compound  symmetry  system  method  result
Cd<sub>7</sub>ZnTe<sub>8</sub>  F-43m, no. 216  Cd 3d XPS peak, reference: cadmium, in space group 194  DFT (r2SCAN)  BE relative to the VBM 404.63 eV; core-electron binding energy shift (ΔCEBE) -0.57 eV; initial-state shift -1.37 eV; screening contribution to the core-level shift 0.80 eV
Y3InO6  R-3  -  DFT (r2SCAN)  dE_g/dT at room temperature -0.71 meV/K; energy gap shift due to zero-point motion -494 meV; vibrational correction to the energy gap at room temperature including zero-point motion -604 meV; band gap shift ΔE<sub>g</sub> at room temperature relative to 0 K -110 meV; average electronic permittivity ε<sub>el</sub> 3.80